First-principles data

Nb<sub>6</sub>MoCo in Pmmm by MACE-MPA-0 (machine-learned potential) (remark: without LO-TO splitting) => top optical phonon 227 cm⁻¹
Cu<sub>3</sub>Pd<sub>3</sub>In<sub>2</sub>SnSb in Pm by DFT (PBEsol) => volume 18 Å³ per atom
La<sub>2</sub>Rh<sub>3</sub>Cd in R-3m by r2SCAN+D3(BJ)-ATM => calculated band gap 0.0 eV
Pd<sub>7</sub>Ge in Fm-3m by r2SCAN meta-GGA => volume 15 Å³ per atom
BiAsS<sub>3</sub> in R3m, cell parameters taken from BiAsSe<sub>3</sub> by r2SCAN+D4 => calculated band gap 0.8 eV
KSrSb in P6<sub>3</sub>/mmc by DFT-LDA => energy of formation -0.9 eV per atom
BaAl<sub>2</sub>HfO<sub>6</sub> in R-3 by DFT (PBEsol) => static permittivity 13
Sc<sub>2</sub>Rh<sub>4</sub>ZnIn in R-3m by r2SCAN meta-GGA => elastic constant C33 275.2 GPa, elastic constant C44 68.48 GPa, Poisson's ratio (Hill average) 0.307, longitudinal speed of sound in a polycrystal 5.396 km/s, transverse speed of sound in a polycrystal 2.848 km/s, elastic Debye temperature 379.6 K
MgGa2SSe3 in P1 by HSE06 hybrid DFT => calculated smallest direct gap 3.089 eV, hole mass (harmonic mean over directions) 0.495 m_e
Hf2SiPTe2 in P-4m2, No. 115 by rVV10 => density of states within about 0.2 eV of the Fermi level 0.224 states/eV per atom
Ca<sub>2</sub>MnO<sub>3</sub> in Immm by DD-r2SCANH => largest spin moment on one atom 4.582 μB
TiMoFe<sub>2</sub>As<sub>4</sub> in Pm by DFT (PBEsol) => density of states within about 0.2 eV of the Fermi level 0.812 states/eV per atom, spin polarisation near the Fermi level -8.30 %, largest spin moment on one atom 1.900 μB